Calculated properties

crystal & case & method & remark & result \\
\hline
elementary step H2* → 2H* on Mo(110) in the presence of 12.5 CO* per nm² & slab cell with a surface area of 1.12 nm² & r2SCAN+rVV10//rev-vdW-DF2 & the same calculation in rev-vdW-DF2 missed its lab check on clean surfaces' barriers; getting through the layer probably has a higher barrier & reverse barrier referenced to the products adsorbed separately 2.20 eV \\
the reaction SiH3CH3* → SiH2CH3* + H* on Si-terminated NbSi2(10-12) precovered with 5.2 I per nm² & 1.53 nm² cell & RPBE//rev-vdW-DF2 & the layer rearranges into a higher form than its reference, and a lower one may exist; the surface itself rearranges & reverse barrier referenced to the products adsorbed separately 0.52 eV \\
the reaction SiH2I2* → SiHI2* + H* on Co/Si-terminated CoSi(100) precovered with 8.5 Cl per nm² & 1.17 nm² cell & r2SCAN+rVV10//rev-vdW-DF2 & the same calculation in rev-vdW-DF2 missed its lab check on clean surfaces' barriers; the surface itself rearranges; the layer rearranges into a higher form than its reference, and a lower one may exist; the slab's lower magnetic state isn't used & reverse barrier referenced to the products adsorbed separately 0.50 eV \\
AlH(CH3)2(ad) → Al(CH3)2(ad) + H(ad) on Al/Ni-terminated NiAl(110) precovered with CH3 at 7.5 × 10¹⁴ cm⁻² & slab cell with a surface area of 0.94 nm² & optB88-vdW//rev-vdW-DF2 & the same calculation in rev-vdW-DF2 missed its lab check on clean surfaces' barriers; the layer rearranges into a higher form than its reference, and a lower one may exist; an adsorbed state may be short-lived; the layer rearranges into a lower form than its reference; the layer has a lower arrangement that the search missed; counts from the reactant's rearranged layer; the top may be too high, as its layer is in a higher form than the reactant's & reverse barrier referenced to the products adsorbed separately 0.39 eV \\
C2H4(ad) → 2 CH2(ad) on Si-terminated NiSi2(111), precovered with 15.6 Si per nm² & slab cell with a surface area of 1.15 nm² & r2SCAN+rVV10//rev-vdW-DF2 & the same calculation in rev-vdW-DF2 missed its lab check on clean surfaces' barriers; the surface itself rearranges; an adsorbed state may be short-lived; the products may have a lower form, or attract & reverse barrier referenced to the products adsorbed separately 1.50 eV \\
reaction Si3H8* → SiH3SiHSiH3* + H* on Si-terminated IrSi(011) (axes b < a < c) precovered with 4.4 PF3 per nm² & slab cell with a surface area of 1.57 nm² & rev-vdW-DF2 & this method missed its lab check on clean surfaces' barriers; an adsorbate has partly split & reverse barrier referenced to the products adsorbed separately 2.04 eV \\
Si3H8(ads) → SiH3SiH2SiH2(ads) + H(ads) on tetragonal WSi2(112) (Si termination, Si precoverage 14.5 nm⁻²) & slab cell with a surface area of 1.24 nm² & rev-vdW-DF2 & this method missed its lab check on clean surfaces' barriers; the surface itself rearranges; an adsorbed state may be short-lived; the barrier may be far too high, as the path may not begin at the reactant's lowest pose; the search may have missed a lower arrangement of the layer & reverse barrier referenced to the products adsorbed separately 1.81 eV \\
splitting of surface-bound Si2H6 into adsorbed SiH3SiH2 and one hydrogen adatom on the silicon-terminated (10-12) face of TaSi2 precovered with 7.9 bromine atoms per square nanometer & slab cell with a surface area of 1.53 nm² & rev-vdW-DF2 & this method missed its lab check on clean surfaces' barriers; the surface itself rearranges; an adsorbed state may be short-lived; the layer has a lower arrangement that the search missed; the saddle has no imaginary mode on a rigid slab; the layer rearranges into a higher form than its reference, and a lower one may exist; may include a further rebuilding of the surface; DFT didn't follow the whole path & reverse barrier referenced to the products adsorbed separately 0.48 eV \\
surface reaction N2O_ads → NO_ads + N_ads on Ru(0001) with 9.8 × 10¹⁴ cm⁻² of preadsorbed CO & slab cell with a surface area of 1.02 nm² & RPBE//rev-vdW-DF2 & the barrier may be too high, as the path starts above the reactants' lowest state & reverse barrier referenced to the products adsorbed separately 1.81 eV; apparent activation barrier, referenced to the gas-phase reactant 0.73 eV; TS energy shift, covered minus clean surface, gas-referenced 0.88 eV \\
the reaction SiH2I2* → SiH2I* + I* on Si-terminated tetragonal MoSi2(112) precovered with 19.4 Mo per nm² & 1.24 nm² cell & optB88-vdW//rev-vdW-DF2 & the same calculation in rev-vdW-DF2 missed its lab check on clean surfaces' barriers; the surface itself rearranges; the layer rearranges into a lower form than its reference; an adsorbed state may be short-lived; the path may rise further; only an estimate, as no saddle converged; a reactant or product has no intact minimum; further bonds break past the saddle & reverse barrier referenced to the products adsorbed separately 3.68 eV \\
surface step Si3H8* + Br* → SiH3SiH2SiH2* + HBr* on the Si-terminated Mo3Si(110) surface carrying 7.4 preadsorbed Br per nm² & slab cell with a surface area of 1.35 nm² & optB88-vdW//rev-vdW-DF2 & the same calculation in rev-vdW-DF2 missed its lab check on clean surfaces' barriers; the barrier may be too high, as the path starts above the reactants' lowest state; the layer rearranges into a higher form than its reference, and a lower one may exist & reverse barrier referenced to the products adsorbed separately 1.98 eV \\